Calculated properties

Within PBE, CrB-type BaPb (remark: doubtful) is found to have an avg. Fermi velocity v$_{F}$ of 3.847 10⁵ m/s.
intermetallic TaGa$_{3}$ (space group I4/mmm) ((001)-plane biaxial strain: +1.2%) was studied in PBEsol+SOC (remark: doubtful), where its avg. Fermi velocity v$_{F}$ equals 3.390 10⁵ m/s.
intermetallic Al$_{3}$Ag (space group P4/mmm) was studied in PBEsol (remark: doubtful), where its avg. Fermi velocity v$_{F}$ equals 9.437 10⁵ m/s.
D022 vanadium trialuminide (uniaxial strain ∥ [110]: +4.5%, transverse dimensions constant) was studied in r2SCAN, where its avg. Fermi velocity v$_{F}$ equals 2.170 10⁵ m/s, its elastic strain energy equals 25.85 meV/atom and its longitudinal stress in uniaxial tension (+) or compression (−) equals 11.91 GPa.